| Formula | System | Method | Remark | Bond dissociation energy at 0 K [eV] |
|---|---|---|---|---|
| the gas-phase dissociation SnH3F → SnH2F + H | - | ωB97M-V//ωB97X-D3(BJ) | not checked against measurements | 3.17 |
| the gas-phase dissociation SiHFBrI → SiHFI + Br | - | CCSD(T)//ωB97X-D3(BJ) | not checked against measurements | 3.97 |
| gas-phase dissociation TeHEt → TeEt + H | - | r²SCAN-D4//ωB97X-D3(BJ) | not checked against measurements | 2.67 |
| reaction NOI(g) → NI(g) + O(g) | - | CCSD(T)//ωB97X-D3(BJ) | not checked against measurements | 5.42 |
| reaction SiH(CF3)(g) → Si(CF3)(g) + H(g) | - | r²SCAN-D4//ωB97X-D3(BJ) | not checked against measurements | 3.12 |
| gas-phase dissociation iPrOH → OiPr + H | parent molecule: isopropanol | PBE0-D3(BJ)//ωB97X-D3(BJ) | not checked against measurements | 4.27 |
| gas-phase dissociation Ru(acac)(CO)2 → Ru(acac)(CO) + CO | acac: acetylacetonato | B2GP-PLYP-D3(BJ)//ωB97X-D3(BJ) | not checked against measurements | 2.52 |
| the gas-phase dissociation GaMe2(OMe) → GaMe2 + OCH3 | - | r²SCAN-D4//ωB97X-D3(BJ) | not checked against measurements | 3.85 |
| reaction PtO(OH)2(g) → Pt(OH)2(g) + O(g) | - | PBE0-D3(BJ)//ωB97X-D3(BJ) | not checked against measurements; a ground state's spin is unsure | 3.01 |
| the gas-phase dissociation WF3Cl → WF2Cl + F | - | PBE0-D3(BJ)//ωB97X-D3(BJ) | not checked against measurements; a ground state's spin is unsure | 4.91 |
| cleavage of the PtCl(CO)–CO bond in gas-phase PtCl(CO)2 | - | CCSD(T)//ωB97X-D3(BJ) | not checked against measurements | 0.96 |
| gas-phase dissociation BMe(OEt) → B(OEt) + CH3 | - | CCSD(T)//ωB97X-D3(BJ) | not checked against measurements | 2.28 |
| SeH → Se + H (gas phase) | - | PBE0-D3(BJ)//ωB97X-D3(BJ) | not checked against measurements | 3.18 |
| gas-phase dissociation CF3CF=CHF → CHF=CF + CF3 | parent molecule: (Z)-1,2,3,3,3-pentafluoropropene | CCSD(T)//ωB97X-D3(BJ) | not checked against measurements | 4.72 |
| reaction TaOF(g) → TaO(g) + F(g) | - | CCSD(T)//ωB97X-D3(BJ) | not checked against measurements | 5.84 |
| gas-phase dissociation EtCpH → C7H9 (SMILES C[CH]C1=CC=CC1) + H | parent molecule: 1-ethylcyclopentadiene | PBE0-D3(BJ)//ωB97X-D3(BJ) | not checked against measurements | 3.12 |
| the gas-phase dissociation S(O)H2 → H2S + O | - | ωB97M-V//ωB97X-D3(BJ) | not checked against measurements | 2.74 |
| gas-phase dissociation SnCl(NMe2) → Sn(NMe2) + Cl | - | PBE0-D3(BJ)//ωB97X-D3(BJ) | not checked against measurements | 4.11 |
| gas-phase dissociation ZnMe(NEtMe) → ZnMe + NEtMe | - | B2GP-PLYP-D3(BJ)//ωB97X-D3(BJ) | not checked against measurements | 3.02 |
| gas-phase dissociation Ge(OH)(Me-amd) → Ge(OH) + Me-amd | Me-amd: N,N'-dimethylacetamidinato | PBE0-D3(BJ)//ωB97X-D3(BJ) | not checked against measurements | 3.60 |
| the gas-phase dissociation WF → W + F | - | B2GP-PLYP-D3(BJ)//ωB97X-D3(BJ) | not checked against measurements; a ground state's spin is unsure | 5.47 |
| reaction NI3(g) → NI2(g) + I(g) | - | B2GP-PLYP-D3(BJ)//ωB97X-D3(BJ) | not checked against measurements | 1.08 |
| gas-phase dissociation GeEtCl → GeCl + C2H5 | - | r²SCAN-D4//ωB97X-D3(BJ) | not checked against measurements | 2.33 |
| the gas-phase dissociation TaF3Cl → TaF3 + Cl | - | CCSD(T)//ωB97X-D3(BJ) | not checked against measurements | 4.01 |
| gas-phase dissociation SnMe2(NMe2) → SnMe(NMe2) + CH3 | - | PBE0-D3(BJ)//ωB97X-D3(BJ) | not checked against measurements | 1.25 |
| reaction MoOBr2(g) → MoOBr(g) + Br(g) | - | PBE0-D3(BJ)//ωB97X-D3(BJ) | not checked against measurements | 3.80 |
| reaction YCl3(OH2)(g) → YCl2(OH2)(g) + Cl(g) | - | CCSD(T)//ωB97X-D3(BJ) | not checked against measurements | 5.60 |
| reaction RuH(PF3)4(g) → Ru(PF3)4(g) + H(g) | - | PBE0-D3(BJ)//ωB97X-D3(BJ) | not checked against measurements | 2.73 |
| reaction AlF2Cl(g) → AlF2(g) + Cl(g) | - | B2GP-PLYP-D3(BJ)//ωB97X-D3(BJ) | not checked against measurements | 4.91 |
| gas-phase dissociation GeMeBr2 → GeBr2 + CH3 | - | B2GP-PLYP-D3(BJ)//ωB97X-D3(BJ) | not checked against measurements | 1.29 |
| reaction Li(OAc)(g) → Li(g) + OAc(g) | - | r²SCAN-D4//ωB97X-D3(BJ) | not checked against measurements | 4.78 |
| the gas-phase dissociation V(SH)2 → V(SH) + SH | - | r²SCAN-D4//ωB97X-D3(BJ) | not checked against measurements | 3.33 |